Computed values

tetragonal Cr<sub>4</sub>Ni<sub>15</sub>Zn (P4/mmm) by DFT (r2SCAN) -> field gradient Vzz (Zn) 0.30 ×10²¹ V/m², field gradient's asymmetry (Zn) 0.00, quadrupole coupling size (Zn) 0.877 MHz, highest NQR line (Zn) 0.263 MHz